## KRbAu2 (Fm-3m, #225), neutral Au vacancy, 32-atom cell, μ_i = μ_i(pure element)
PBE+D3 results
remark: doubtful: it includes the strain energy of another functional's geometry
ΔE_f: -0.01 eV

## Ti2Pt2GeSi (R3m, #160), neutral Ge vacancy, 24-atom cell, μ_i = μ_i(pure element)
TPSS results
remark: doubtful: it includes the strain energy of another functional's geometry
ΔE_f: 3.85 eV

## In2GaPAs2 (P3m1, #156), neutral P-on-Ga antisite, 24-atom cell, μ_i = μ_i(pure element)
DFT-LDA results
remark: doubtful: it includes the strain energy of another functional's geometry
ΔE_f: 1.75 eV

## Ba2HfZrO6 (P4/mmm, #123), neutral Hf vacancy, 40-atom cell, μ_i = μ_i(pure element)
DFT (PBEsol) results
ΔE_f: 16.94 eV

## KNa4Ba (P-6m2, #187), neutral Ba-on-Na antisite (site 3 of 3), 36-atom cell, μ_i = μ_i(pure element)
DFT (PBEsol) results
ΔE_f: 0.43 eV

## ZrTa5C6 (P-3m1), neutral Ta vacancy (site 2 of 3), 36-atom cell, from the pure elements
DFT (PBE) results
remark: doubtful
ΔE_f: 4.13 eV

## Bi2O2Se (I4/mmm, #139), neutral O vacancy, 25-atom cell, μ_i = μ_i(pure element)
DFT (PBEsol) results
ΔE_f: 3.35 eV

## Hf3Si3N8 (R3, #146), neutral interstitial H atom, 28-atom cell, μ_i = μ_i(pure element)
DFT (r2SCAN) results
remark: doubtful: it includes the strain energy of another functional's geometry
ΔE_f: 1.66 eV

## In4AlAsP4 (Cm, #8), neutral interstitial Li atom, 30-atom cell, μ_i = μ_i(pure element)
DFT-LDA results
remark: doubtful: it includes the strain energy of another functional's geometry
ΔE_f: -0.22 eV

## TiTaC (Imma, #74), neutral Ta interstitial, 24-atom cell, μ_i = μ_i(pure element)
DFT (r2SCAN) results
ΔE_f: 8.35 eV

## zinc-blende GaBi, neutral interstitial Cu atom, 32-atom supercell, Ga-rich conditions
PBE+D3 results
remark: doubtful: it includes the strain energy of another functional's geometry
ΔE_f: 1.11 eV

## C54 TiSi2 (Fddd, #70), neutral Ti-on-Si antisite, 36-atom supercell, Si-rich conditions
PET-MAD-S 1.6 (machine-learned potential) results
ΔE_f: 2.19 eV

## PdTe2 (Pa-3, #205), neutral Te interstitial, 24-atom supercell, Te-rich conditions
DFT-LDA results
remark: doubtful: it includes the strain energy of another functional's geometry
ΔE_f: 1.85 eV

## TiW (Pm-3m), neutral W vacancy, 32-atom cell, W-rich
LAK results
remark: doubtful: it includes the strain energy of another functional's geometry
ΔE_f: 1.44 eV

## PtPdSe2S2 (P2_1/c, #14), neutral S vacancy, 24-atom cell, μ_i = μ_i(pure element)
DFT (PBE) results
remark: doubtful: it includes the strain energy of another functional's geometry
ΔE_f: 2.08 eV

## InGaPAs (P3m1, #156), neutral In vacancy (next to 4 As), 36-atom cell, μ_i = μ_i(pure element)
DFT (PBE) results
ΔE_f: 2.44 eV

## Ga4TeSe3 (P3m1, #156), neutral Ga-on-Te antisite, 32-atom cell, μ_i = μ_i(pure element)
rVV10 results
ΔE_f: 1.85 eV

## Sc2GaAlO6 (Cm, #8), neutral O vacancy (next to 2 Al and 1 Sc), 30-atom cell, μ_i = μ_i(pure element)
DFT (r2SCAN) results
ΔE_f: 6.24 eV

## K3ClI2 (C2/m, #12), neutral Cl vacancy, +2.4% biaxial strain in the (11-20) plane of the ordered structure, 24-atom supercell, referenced to the pure elements
DFT (r2SCAN) results
remark: doubtful: it includes the strain energy of another functional's geometry
ΔE_f: 4.81 eV

## ZnGa2S2Se2 (Cmm2, #35), neutral Se vacancy, 28-atom cell, μ_i = μ_i(pure element)
MACE-MPA-0 (machine-learned potential) results
ΔE_f: 2.40 eV

## Bi2Sb2S3Te3 (Cm), neutral S vacancy (site 3 of 3), 30-atom cell, from the pure elements
PBE+D3(BJ) results
ΔE_f: 1.85 eV

## Ga4Al2As5N (Pm, #6), neutral As-on-Ga antisite (site 1 of 4), 24-atom cell, μ_i = μ_i(pure element)
DFT-LDA results
remark: doubtful: it includes the strain energy of another functional's geometry
ΔE_f: 1.50 eV

## Bi2Sb2S3Se3 (Cm, #8), neutral Se-on-Bi antisite (next to 3 S and 3 Se), 30-atom cell, μ_i = μ_i(pure element)
PBE+D3(BJ) results
ΔE_f: 1.91 eV

## InAlO3 (P6_3/mmc, #194), neutral O vacancy (3-fold site), 30-atom cell, μ_i = μ_i(pure element)
SevenNet-0+D3(BJ) (machine-learned potential) results
ΔE_f: 6.68 eV

## In3GaP3Sb (Pm, #6), neutral P vacancy (next to 4 In), 32-atom cell, μ_i = μ_i(pure element)
DFT (PBEsol) results
ΔE_f: 1.39 eV

## In2AlSb2As (P3m1), neutral In-on-Al antisite, 24-atom cell, from the pure elements
DFT (PBE) results
remark: doubtful: it includes the strain energy of another functional's geometry
ΔE_f: 0.41 eV

## Al6P3Sb2As (C2, #5), neutral As-on-Sb antisite, 36-atom cell, μ_i = μ_i(pure element)
PET-OMAD-S (machine-learned potential) results
ΔE_f: -0.79 eV

## Ba2PCl (R-3m, #166), neutral P vacancy, 28-atom cell, μ_i = μ_i(pure element)
DFT-LDA results
ΔE_f: 2.82 eV

## TaNbN (P31m, #157), neutral N vacancy (site 2 of 2), 27-atom cell, μ_i = μ_i(pure element)
DFT (PBEsol) results
ΔE_f: 4.04 eV

## Ti3CN2 (I4/mmm), neutral Ti vacancy (next to 4 C and 2 N), 30-atom cell, from the pure elements
DFT (r2SCAN) results
ΔE_f: 5.92 eV

## BiInAsSb (R3m), neutral As-on-Bi antisite, 28-atom cell, from the pure elements
MACE-MPA-0 (machine-learned potential) results
ΔE_f: 0.11 eV

## Ta2O5 (Cmmm, #65), neutral O vacancy (site 2 of 3), 28-atom supercell, Ta-rich conditions
vdW-DF-C09 results
ΔE_f: 2.05 eV